First-principles data

Task: estimate the LDA on r²SCAN+rVV10 geometries result for a free-standing (001) film of 6 cation layers cut from monoclinic (P21/c) HfO2 (at -3% biaxial strain, bare) (remark: not checked against measurements).
Answer: surface energy (mean of both faces, relative to the equally strained crystal) 1.9 J/m², energy relative to the bulk monoclinic (P21/c) phase without strain 531.4 meV per cation, energy of the equally strained crystal that it was cut from relative to the bulk monoclinic (P21/c) phase without strain 51.8 meV per cation and magnitude of the difference between its faces' vacuum levels 0.00 eV

Q: What does HSE06 on r²SCAN+rVV10 geometries give for a free-standing ZrO2 slab (parent phase: non-polar orthorhombic Pbcn, orientation: (110), cation layers: 4) (indices based on a 5.0 × 5.6 × 5.2 Å unit cell, bare surfaces) (remark: not checked against measurements; the Pbcn crystal isn't quite a minimum; it may have no barrier to the lower form; only metastable)?
A: The surface energy (mean of both faces) is 1.4 J/m², the energy relative to the bulk monoclinic (P21/c) phase is 548.2 meV per cation and the magnitude of the difference between its faces' vacuum levels is 0.00 eV.

Q: What does LDA on r²SCAN+rVV10 geometries give for a freestanding Hf0.5Zr0.5O2 membrane with (001) faces and 6 cation layers, derived from the antipolar orthorhombic Pbca polymorph (-1.5% equibiaxial strain, adsorbate-free, plane-by-plane Hf/Zr alternation, hkl relative to a 10.0 × 5.2 × 5.1 Å cell) (remark: not checked against measurements)?
A: The surface energy (mean of both faces, relative to the equally strained crystal) is 2.0 J/m², the energy relative to the bulk monoclinic (P21/c) phase without strain is 546.6 meV per cation, the energy of the equally strained crystal that it was cut from relative to the bulk monoclinic (P21/c) phase without strain is 26.1 meV per cation and the magnitude of the difference between its faces' vacuum levels is 0.00 eV.